Ni2 Si1 [Pnma], solute Li atoms, chemical potentials bounded by the elemental phases or spontaneous vacancy formation, competing compounds not considered
functional: optB86b-vdW on r²SCAN geometries
remark: not checked against measurements
equilibrium interstitial diffusion activation energy Q in the Ni-rich limit, measured from its lowest-energy site: 3.93 eV
equilibrium interstitial diffusion activation energy Q in the Si-rich limit, measured from its lowest-energy site: 3.62 eV

Ti5Si3 [P63/mcm], interstitial Br, under 1 bar of Br2, if no compound forms
functional: r²SCAN+rVV10 on rescaled r²SCAN geometries
remark: not checked against measurements
log₁₀ solubility of Br (Br/host atomic ratio) at 400 °C: -2.7
log₁₀ solubility of Br (Br/host atomic ratio) at 800 °C: -3.8